Calculated properties

| crystal | system | theory | remark | net spin on all the F atoms [electrons] | net spin on all the H atoms [electrons] | net spin on all the O atoms [electrons] | net spin on all the Si atoms [electrons] | net spin on all the Zr atoms [electrons] |
|---|---|---|---|---|---|---|---|---|
| zircon-type ZrSiO4 | F-H pair (F(O)–H(i)), charge state +1, total spin 1/2, approximate point group C1 | HSE06 | this charge is never the stable one | 0.04 | 0.01 | 0.19 | 0.02 | 0.75 |